DFT results

compound & case & functional & remark & result \\
\hline
gallium zinc oxide (amorphous, 2 Ga per 1 Zn) & O atom (bonded to 2 Ga and 1 Zn; 3.68 Å from the defect) at interstitial H (charge -1; as H on metal; nearest metals Zn at 1.6 Å, Ga at 1.9 Å, Ga at 2.9 Å, Ga at 2.9 Å and Ga at 3.0 Å) & DFT (r2SCAN) & such values missed their lab check; a learned potential made the glass; usually not the lowest form at this charge & ¹⁷O C_Q 4.87 MHz; EFG asymmetry parameter η 0.74 \\
indium zinc oxide (amorphous, 1 In per 2 Zn) & O atom (bonded to 3 In and 1 Zn; 3.58 Å from the defect) at interstitial H (charge -1; as H on metal; nearest metals Zn at 1.9 Å, In at 1.9 Å, Zn at 1.9 Å, Zn at 3.2 Å and Zn at 3.2 Å) & DFT (r2SCAN) & such values missed their lab check; a learned potential made the glass; usually not the lowest form at this charge; includes a lasting rearrangement of the glass & ¹⁷O C_Q -2.43 MHz; EFG asymmetry parameter η 0.21 \\
amorphous In-Ga-Zn oxide (In:Ga:Zn = 1:3:6) & O atom (bonded to 1 Ga and 2 Zn; to 1 Ga and 3 Zn without the defect; 2.78 Å from the defect) at interstitial H (charge -1; as a hydroxyl; nearest metals Zn at 2.3 Å, Zn at 2.3 Å, Zn at 2.6 Å, Zn at 2.7 Å and In at 2.8 Å) & LAK on r2SCAN geometries & such values missed their lab check; a learned potential made the glass; metals trap two of the electrons, and in HSE06 such forms are almost never as stable as charge +1 & ¹⁷O C_Q 4.06 MHz \\
amorphous Ga-Zn oxide (Ga:Zn = 5:1) & O atom (bonded to 3 Ga at 1.83 to 2.02 Å), defect-free, quenched sample 5 & LAK on r2SCAN geometries & such values missed their lab check; a learned potential made the glass & ¹⁷O C_Q 5.38 MHz \\
In-Ga-Zn oxide (amorphous, 3:1:1 metal atomic ratio) & O atom (bonded to 4 In; 2.70 Å from the defect) at interstitial H (charge +1; as a hydroxyl; nearest metals In at 2.4 Å, Zn at 2.6 Å, In at 2.6 Å, In at 2.9 Å and Ga at 3.0 Å) & HSE06 on r2SCAN geometries & such values missed their lab check; a learned potential made the glass & ¹⁷O C_Q -2.12 MHz \\
am-InGaZnO$_{4}$ & O atom (bonded to 1 In and 2 Ga; 3.61 Å from the defect) at an O vacancy (charge +2; the missing O was bonded to 1 In and 2 Zn; nearest metals Zn at 2.0 Å, In at 2.2 Å, Zn at 2.4 Å, Ga at 2.7 Å and Ga at 2.7 Å) & LAK on r2SCAN geometries & such values missed their lab check; a learned potential made the glass & ¹⁷O C_Q 4.10 MHz \\
indium gallium oxide (amorphous, 1 In per 5 Ga) & O atom (bonded to 3 Ga; 2.78 Å from the defect) at an O vacancy (charge +2; the missing O was bonded to 3 Ga; nearest metals Ga at 1.8 Å, Ga at 2.3 Å, Ga at 2.4 Å, Ga at 2.5 Å and In at 3.5 Å) & HSE06 on r2SCAN geometries & such values missed their lab check; a learned potential made the glass & ¹⁷O C_Q 4.46 MHz \\
In-Ga-Zn oxide (amorphous, 3:2:1 metal atomic ratio) & O atom (bonded to 3 In and 1 Ga; 2.91 Å from the defect) at an O vacancy (charge 0; the missing O was bonded to 2 In and 1 Ga; nearest metals In at 1.7 Å, In at 1.9 Å, Ga at 2.6 Å, Ga at 3.1 Å and Ga at 3.4 Å) & LAK on r2SCAN geometries & such values missed their lab check; a learned potential made the glass & ¹⁷O C_Q -1.23 MHz \\
indium zinc oxide (amorphous, 2 In per 1 Zn) & O atom (bonded to 3 In; 3.04 Å from the defect) at an O vacancy holding one H (charge -1; as H on metal; the missing O was bonded to 3 In and 1 Zn; nearest metals In at 1.8 Å, In at 2.3 Å, Zn at 2.7 Å, In at 3.7 Å and In at 3.8 Å) & LAK on r2SCAN geometries & such values missed their lab check; a learned potential made the glass; it may ionize in a larger cell; metals trap two of the electrons, and in HSE06 such forms are almost never as stable as charge +1 & ¹⁷O C_Q 3.96 MHz \\
amorphous In-Zn oxide (In:Zn = 1:1) & O atom (bonded to 3 In; to 4 In without the defect; 3.27 Å from the defect) at interstitial H (charge -1; as a hydroxyl; nearest metals Zn at 2.3 Å, Zn at 2.5 Å, In at 2.8 Å, Zn at 3.3 Å and In at 3.3 Å) & HSE06 on r2SCAN geometries & such values missed their lab check; a learned potential made the glass; it may ionize in a larger cell; metals trap two of the electrons, and in HSE06 such forms are almost never as stable as charge +1 & ¹⁷O C_Q 4.83 MHz \\
gallium zinc oxide (amorphous, 1 Ga per 5 Zn) & O atom (bonded to 1 Ga and 2 Zn; 3.69 Å from the defect) at an O vacancy (charge 0; the missing O was bonded to 1 Ga and 3 Zn; nearest metals Ga at 1.6 Å, Zn at 1.7 Å, Zn at 2.6 Å, Zn at 2.8 Å and Ga at 3.2 Å) & DFT (r2SCAN) & such values missed their lab check; a learned potential made the glass & ¹⁷O C_Q 3.78 MHz; EFG asymmetry parameter η 0.70 \\
gallium zinc oxide (amorphous, 1 Ga per 2 Zn) & O atom (bonded to 1 Ga and 2 Zn; to 4 Zn without the defect; 2.45 Å from the defect) at interstitial H (charge -1; as a hydroxyl; nearest metals Ga at 2.4 Å, Ga at 2.5 Å, Zn at 2.8 Å, Ga at 2.8 Å and Zn at 3.3 Å) & LAK on r2SCAN geometries & such values missed their lab check; a learned potential made the glass; it may ionize in a larger cell; metals trap two of the electrons, and in HSE06 such forms are almost never as stable as charge +1; includes a lasting rearrangement of the glass & ¹⁷O C_Q 2.01 MHz \\